Computed values

| Formula | Symmetry | System | Method | Remark | Surface energy σ [J/m^2] |
|---|---|---|---|---|---|
| Cs₂K₇ (0001) surface | R-3m | - | r2SCAN | - | 0.09 |
| Mg₁₆Ga₈SbP₇N₃₂ (100) surface | Cm | - | r2SCAN | - | 1.52 |
| Ca5Bi3O | P63/mcm | (10-12) surface | r2SCAN | - | 0.42 |
| TiTaN (201) surface | Cmmm | - | r2SCAN | - | 2.23 |
| HfTa₁₁Si₂₄ (010) surface | C2 | - | r2SCAN | - | 2.41 |
| TiAs₂ (010) surface | Pnnm | - | r2SCAN | - | 1.00 |
| YRhO₃ (100) surface | Pnma | - | r²SCAN+rVV10 | - | 2.10 |
| Ba₂AlGe₂ (120) surface | Ibam | - | r2SCAN | - | 0.48 |
| Hf2N2S | P-3m1 | (01-12) surface | r2SCAN | - | 1.22 |
| Be₈Cd₇ZnSn₁₆P₃₂ (211) surface | P-4 | - | r2SCAN | may be polar | 0.89 |
| L12 Cu3Al | Pm-3m | (111) surface | r2SCAN | - | 1.47 |
| Zr₁₀In₃Sb₃ (10-12) surface | P-62m | - | r2SCAN | - | 1.52 |
| CaLaIn (11-24) surface | P6₃/mmc | - | r2SCAN | - | 0.92 |
| NdNi₂Sb₂ (103) surface | I4/mmm | NM calculation | r2SCAN | - | 0.51 |
| Ca₂Al₃Si (10-11) surface | R-3m | - | r2SCAN | - | 1.03 |
| Nb₅As₄ (120) surface | I4/m | - | r2SCAN | - | 1.19 |
| MnAl₅ (01-12) surface | R-3c | - | r2SCAN | - | 1.16 |
| Rb₁₆Hg₇PdF₃₂ (201) surface | P4/mmm | - | r2SCAN | - | 0.30 |
| Y7Al2Te2 | Imm2 | (010) surface | r2SCAN | - | 0.77 |
| YSb₃Te₆ (10-17) surface | R3m | - | r²SCAN+rVV10 | - | 0.49 |
| Ca7PbZr8(BO3)16 | R-3 | (01-12) surface | r2SCAN | - | 0.77 |
| TaMo2 | I4/mmm | (116) surface | r2SCAN | - | 3.27 |
| Mn₅Al₈ (111) surface | I-43m | - | r2SCAN | - | 1.71 |
| CaGa₅ (20-21) surface | P6/mmm | - | r²SCAN+rVV10 | - | 0.62 |
| PbSi15F64 | P-43m | (100) surface | r²SCAN+rVV10 | - | 0.12 |
| K₂Pb₂Te₃ (10-1) surface | C2/c | - | r²SCAN+rVV10 | - | 0.32 |
| KCuHfS₃ (010) surface | Cmcm | - | r2SCAN | - | 0.33 |
| Zr3Si | P42/n | (120) surface | r²SCAN+rVV10 | - | 2.07 |
| CaCu4Al8 | I4/mmm | (110) surface | r2SCAN | - | 1.29 |
| Sc₂RuGa₈ (113) surface | P4/mmm | - | r2SCAN | - | 1.14 |
| SrCa₇V₈O₁₆ (11-1) surface | C2 | - | r2SCAN | may be polar | 1.36 |
| alpha-SrCN2 | Pnma | (011) surface | r2SCAN | - | 0.44 |